Computed values

Formula & System & Functional & Remark & Result \\
\hline
bare Ru(0001) & reaction Hf(OtBu)4 → Hf(OtBu)3* + OtBu* (Hf(OtBu)4 = tetrakis(tert-butoxo)hafnium) at a full inhibitor layer of acetic acid (bound by AcOH → C2H3O2* + ½ H2; 7.6 per nm²), 1.57 nm² cell & rev-vdW-DF2//r2SCAN+rVV10 & not checked against measurements; a surface atom is drawn up, over an unknown barrier; from a constrained structure, not a true saddle; the inhibitors move aside, over an unknown barrier & transition-state energy (relative to the separated reactants) 7.20 eV; activation barrier (from the adsorbed state) 7.82 eV; shift of the transition-state energy by the inhibitor (inhibited less uninhibited surface, each at its best site) 8.86 eV \\
4H-SiC (P63mc) with P on 2.78% of the C sites (1.3×10²¹ cm⁻³) & periodic array of neutral dopants, site beside 4 Si (hexagonal), at the undoped r2SCAN lattice, site symmetry 3m, no spin-orbit coupling & TASK on r2SCAN geometries & the same calculation in HSE06 missed its lab check; another form is close in energy, and other methods may prefer it & optical effective mass along c (undoped host with as many electrons in rigid bands) 0.631 m_e; optical effective mass perpendicular to c (undoped host with as many electrons in rigid bands) 0.369 m_e \\
InCl3 adsorbate on a clean bixbyite In2O3(111) slab & molecular adsorption, coverage 0.56 nm⁻² & r2SCAN+rVV10 & - & shortest bond from adsorbate Cl to surface In 2.75 Å; shortest bond from adsorbate In to surface O 2.07 Å; largest change in In-Cl bond length on adsorption 0.256 Å \\
bare Mo(110) & triethylaluminium adsorbed on a full inhibitor layer of butanethiol (bound by BuSH → C4H9S* + ½ H2; 5.9 per nm²), 1.54 nm² cell, gas at 10 Pa & transition-state theory on rev-vdW-DF2//r2SCAN+rVV10 & not checked against measurements; with estimated vibrations & log10 of the equilibrium fractional coverage by the intact molecule, ignoring reactions (250 °C) -9.6 \\
amorphous InGaZnO4 with 6.9 OH groups/nm² & surface Ga atom (bonded to 4 O, and to N of the adsorbate; 0.9 Å below the adsorbate-free surface's top heavy atom) beside intact adsorbed SiH(NMe2)3, adsorbed at an areal density of 0.86/nm² & PBEsol ΔSCF on r2SCAN+rVV10 geometries & its lab check passed, but had no case like this; one small patch, and a learned potential made the glass; the surface is metastable, as it has a lower form; its calibration, in a metal, may not carry over; at best metastable, as a reacted form is lower & core-level Ga 2p3/2 binding energy (from the vacuum level of the adsorbate-free surface, calibrated to one measured line) 1121.69 eV \\
SiO2(101) (α-cristobalite, single SiOH: 4.9 nm⁻²) & Cl atom (in CH3Cl2HfO; bonded to Hf; Cl-Hf 2.39 Å) of the adsorbed product of the step O-HfCl3* + MeOH → O-HfCl2(OMe)* + HCl (earlier: HfCl4 binds at O-H and loses Cl as HCl), adsorbed at an areal density of 0.61/nm² & HSE06 ΔSCF on r2SCAN+rVV10 geometries & not checked against measurements; the product may have lower forms & core-level Cl 2p3/2 binding-energy shift (relative to Cl bonded to Hf in gaseous HfCl4) -1.32 eV \\
reaction SiH2F-SiH3 + F⁻ (Si-Si cleavage, aqueous, Si cluster model) & 3 extra explicit H2O, [etchant] = 1 M, associative pathway & ωB97M-V/SMD//B3LYP-D4 & this method missed its lab check; no saddle was found, so a constrained structure stands in for it & Gibbs energy of the first transition state relative to the separated reactants (Si-F forms, 25 °C) 30.5 kJ/mol; Gibbs energy of the third transition state relative to the separated reactants (Si-O forms, 25 °C) 60.4 kJ/mol \\
amorphous HfO2 with 6.7 OH/nm² & reaction Hf(NEtMe)4 → HfC12H32N4(H)* (in which the surface's O-H bond parts, with what it took from the surface in brackets; Hf(NEtMe)4 = tetrakis(ethylmethylamido)hafnium) at a full inhibitor layer of aniline (bound by aniline + OH* → C6H6N* + H2O; 4.2 per nm²), supercell area 1.19 nm², p_gas = 10 Pa & transition-state theory on HSE06-D3(BJ)//r2SCAN+rVV10 & not checked against measurements; a surface atom is drawn up, over an unknown barrier; an unconfirmed saddle; crowded by its periodic images; one patch of a glass that a learned potential made; with estimated vibrations & log10 of the rate constant of the reaction from the adsorbed state in s⁻¹ (250 °C) -11.3 \\